Computed values

With HSE06 hybrid DFT, we obtain for tetragonal Cs2VCl4 (space group No. 139) a calculated minimum direct energy gap of 4.07 eV.
With HSE06 hybrid DFT, we obtain for CsCdTiCl6 (space group C2) a calculated minimum direct energy gap of 2.86 eV.
Calculations on monoclinic KCrP2Se2S5 (space group No. 5) with HSE06 hybrid DFT yield a calculated minimum direct energy gap of 2.76 eV.
With r2SCAN meta-GGA, we obtain for monoclinic K4(H2P2O7)2·H2O (space group No. 15) a calculated minimum direct energy gap of 6.09 eV.
Calculations on tetragonal Zr2Pt2InSb (space group No. 122) with HSE06 hybrid DFT yield a calculated minimum direct energy gap of 1.27 eV, a calculated SOC-corrected band gap of 1.16 eV and a calculated E_g^dir (with SOC) of 1.16 eV.
Calculations on monoclinic MgFeP4O12 (space group No. 15) with r2SCAN+U yield a calculated minimum direct energy gap of 3.79 eV.
Calculations on orthorhombic BaCu2Te2 (space group No. 62) with HSE06 hybrid DFT yield a calculated minimum direct energy gap of 1.23 eV, a calculated SOC-corrected band gap of 1.05 eV and a calculated E_g^dir (with SOC) of 1.05 eV.
Calculations on cubic Cd3BeTe4 (space group No. 215) with HSE06 hybrid DFT yield a calculated minimum direct energy gap of 2.10 eV, a calculated SOC-corrected band gap of 1.80 eV and a calculated E_g^dir (with SOC) of 1.80 eV.
With HSE06 hybrid DFT, we obtain for monoclinic La2GaN3 (space group No. 15) a calculated minimum direct energy gap of 2.78 eV and a calculated SOC-corrected band gap of 2.62 eV.
With HSE06 hybrid DFT, we obtain for K-dawsonite (potassium aluminum carbonate hydroxide) a calculated minimum direct energy gap of 7.22 eV and a calculated SOC-corrected band gap of 7.22 eV.
With HSE06 hybrid DFT, we obtain for monoclinic BaAg2SiSe2S2 (space group No. 5) a calculated minimum direct energy gap of 1.83 eV and a calculated SOC-corrected band gap of 1.53 eV.
With HSE06 hybrid DFT, we obtain for huntite-type erbium aluminum borate (remark: 4f levels left out) a calculated minimum direct energy gap of 7.64 eV.
Calculations on orthorhombic NaBaInSe3 (space group No. 63) with HSE06 hybrid DFT yield a calculated minimum direct energy gap of 1.99 eV and a calculated SOC-corrected band gap of 1.89 eV.
With r2SCAN meta-GGA, we obtain for monoclinic K2Li2HfS4 (space group No. 12) a calculated minimum direct energy gap of 1.84 eV and a calculated SOC-corrected band gap of 1.84 eV.
With HSE06 hybrid DFT, we obtain for orthorhombic Sr3AlP3 (space group No. 62) a calculated minimum direct energy gap of 1.39 eV and a calculated SOC-corrected band gap of 1.38 eV.
With HSE06 hybrid DFT, we obtain for Cs2VCl3F (space group Immm) a calculated minimum direct energy gap of 3.98 eV.